First-principles data

Pd6InPb (P4/mmm) | PBEsol (remark: doubtful: it includes the strain energy of another functional's geometry) | energy of mixing ΔE_mix (reference states: Pd3In and Pd3Pb, both in space group Pm-3m) 3.729 meV atom⁻¹